Formula  Case  Functional  Remark  Common logarithm of the first-order rate constant (s⁻¹) at 200 °C  Common logarithm of the first-order rate constant (s⁻¹) at 300 °C  Common logarithm of the first-order rate constant (s⁻¹) at 400 °C
carbon diffusion toward the stepped Rh(211) surface from below  1.4 C atoms/nm², from the lowest-energy site at a depth of 2.15–4.3 Å to the lowest-energy site within 2.15 Å below the surface  BEEF-vdW + harmonic transition-state theory on rescaled rev-vdW-DF2 geometries and vibrations  the same calculation in rev-vdW-DF2 missed its lab check  -2.7  0.0  1.9